Simulation summary

According to PBEsol, Li8GeO6 (space group R-3) (+1.6% biaxial strain in the (0001) plane, other dimensions held) (remark: doubtful) has a hole mass (harmonic mean over directions) of 1.380 m_e.

According to rev-vdW-DF2, Al₈Te₂Se₃S₃ (space group No. 8) (biaxially strained by -2.25% in the (100) plane) has a hole mass (harmonic mean over directions) of 0.355 m_e, an energy relative to the unstrained cell of 9.040 meV/atom and a mean in-plane stress, positive in tension of -2.595 GPa.

At the r²SCAN level, Zn3S2Se (space group P3m1) (+3% biaxial strain in the (0001) plane) shows a hole mass (harmonic mean over directions) of 0.434 m_e, an energy relative to the unstrained cell of 16.11 meV/atom and a mean in-plane stress, positive in tension of 4.120 GPa.

According to LDA, rutile tin dioxide (space group No. 136) (biaxially strained by -0.75% in the (110) plane) has a hole mass (harmonic mean over directions) of 1.365 m_e, an energy relative to the unstrained cell of 2.293 meV/atom and a mean in-plane stress, positive in tension of -4.106 GPa.

According to PBEsol+U, wolframite nickel tungstate (remark: doubtful) has a hole mass (harmonic mean over directions) of 1.648 m_e.

According to TASK, WMo₃S₆Se₂ (space group No. 8) (at p = 1.5 GPa) has a hole mass (harmonic mean over directions) of 0.663 m_e.

According to LDA, B1 calcium selenide has a hole mass (harmonic mean over directions) of 0.362 m_e.

At the PBEsol level, SnSiSe₄ (space group No. 5) (biaxially strained by -4.5% in the (010) plane) (remark: doubtful) shows a hole mass (harmonic mean over directions) of 0.673 m_e.

According to PBE, LiAgTaNbO6 (space group R3) (remark: doubtful) has a hole mass (harmonic mean over directions) of 2.036 m_e.

At the vdW-DF2 level, Cu₂GaAlS₄ (space group No. 82) (biaxially strained by +1.5% in the (001) plane) shows a hole mass (harmonic mean over directions) of 0.550 m_e, an energy relative to the unstrained cell of 2.348 meV/atom and a mean in-plane stress, positive in tension of 1.190 GPa.

According to rev-vdW-DF2, tungsten trisulfide (WS₃) (space group No. 113) has a hole mass (harmonic mean over directions) of 1.068 m_e.

According to PBE+D3(BJ), CsSnClI₂ (space group No. 47) has a hole mass (harmonic mean over directions) of 0.353 m_e, a shear modulus (Hill average) of 7.85 GPa, a Young's modulus (Hill average) of 20.85 GPa, a Poisson's ratio (Hill average) of 0.328 and a longitudinal speed of sound in a polycrystal of 2.667 km/s.

At the LDA level, Ruddlesden–Popper KLaTiO₄ (biaxially strained by +1.6% in the (001) plane) (remark: doubtful) shows a hole mass (harmonic mean over directions) of 4.998 m_e.

According to PBEsol, GaAlB₂N₄ (space group No. 38) (+2% [100] uniaxial strain) has a hole mass (harmonic mean over directions) of 0.650 m_e, an energy relative to the unstrained cell of 4.545 meV/atom and a uniaxial stress, positive in tension of 9.017 GPa.

At the PBE+D3(BJ) level, HfZrS₄ (space group No. 164) (-1.6% [1-100] uniaxial strain) shows a hole mass (harmonic mean over directions) of 0.617 m_e, an energy relative to the unstrained cell of 2.450 meV/atom and a uniaxial stress, positive in tension of -2.197 GPa.

According to r²SCAN, Ag2CO3 (space group C2/m) (at 5 GPa) (remark: doubtful) has a hole mass (harmonic mean over directions) of 1.555 m_e.